DFT results

* C1 Ta1 Ti1 (F-43m, no. 216): r²SCAN formation energy -0.64 eV per atom
* PbTi(PO4)2 (C2/c): r²SCAN formation energy -2.55 eV per atom
* As4 K12 O17 (P1, no. 1): r²SCAN+rVV10 formation energy -1.83 eV per atom
* Mo2S7 (P3m1): r²SCAN+rVV10 formation energy -0.62 eV per atom
* Ge1 In1 Ni3 S2 (R-3m, no. 166): r²SCAN formation energy -0.38 eV per atom
* Ga1 O32 Ti15 (Pm, no. 6): r²SCAN+U formation energy -3.17 eV per atom
* N1 Sn1 Te2 Th1 (P4/nmm, no. 129): r²SCAN+rVV10 formation energy -0.93 eV per atom
* C2 Hg2 Ta3 (R-3m, no. 166): r²SCAN formation energy -0.35 eV per atom
* C6 Nb9 Sn4 (R-3m, no. 166): r²SCAN+rVV10 formation energy -0.52 eV per atom
* RbSm2CuS4 (Cmcm): r²SCAN+rVV10 formation energy -1.92 eV per atom
* Al1 Na1 Ni2 O6 (Pnma, no. 62): r²SCAN+U+rVV10 formation energy -1.59 eV per atom
* Ge1 Ir2 Si1 (Pmn2₁, no. 31): r²SCAN formation energy -0.52 eV per atom
* SrSiF₆ (strontium hexafluorosilicate) (R-3, no. 148): r²SCAN formation energy -3.82 eV per atom
* Cs2 Cu2 Ge1 O6 Ti1 (P2/c, no. 13): r²SCAN+rVV10 formation energy -1.90 eV per atom
* Bi1 In3 Te4 (Pm-3m, no. 221): r²SCAN+rVV10 formation energy -0.32 eV per atom
* F11 N1 Ta2 Zn2 (I4/mmm, no. 139): HSE06 formation energy -2.84 eV per atom
* BN (boron nitride) (P6₃/mmc, no. 194): HSE06 formation energy -1.33 eV per atom; vs experiment: BN (phase not stated): formation enthalpy = -252 kJ/mol, or -1.31 eV/atom (298 K)
* Zr5C4 (R-3m): r²SCAN formation energy -0.91 eV per atom
* C2 Hf1 W1 (R3m, no. 160): r²SCAN formation energy -0.52 eV per atom
* Li1 Mg9 N20 Zr10 (I-4, no. 82): r²SCAN formation energy -1.56 eV per atom
* Br1 H2 Sc1 (Pca2₁, no. 29): r²SCAN formation energy -1.02 eV per atom
* K2 S4 Se1 (C2/m, no. 12): HSE06+D3 formation energy -0.70 eV per atom
* Na₂GeO₃ (sodium germanate) (Cc, no. 9): r²SCAN formation energy -1.90 eV per atom
* Ba3 Ge2 H2 O6 (R-3m, no. 166): r²SCAN+rVV10 formation energy -2.19 eV per atom
* As2 Ca8 S5 (P2₁/c, no. 14): r²SCAN formation energy -2.07 eV per atom
* Cu18BeO (R3m): r²SCAN formation energy -0.22 eV per atom
* CaIn2Se4 (Pnma): HSE06+D3 formation energy -1.11 eV per atom
* In1 S6 Sc3 (R3, no. 146): r²SCAN formation energy -1.79 eV per atom
* Ag48 In15 P1 (P-6m2, no. 187): r²SCAN formation energy -0.04 eV per atom
* Br2 Cl1 Rb1 Sn1 (Pnma, no. 62): HSE06 formation energy -1.35 eV per atom
* B6 N6 Zn1 (P31m, no. 157): r²SCAN formation energy -1.18 eV per atom
* Ti2MnRu3Si2 (P-4m2): r²SCAN formation energy -0.79 eV per atom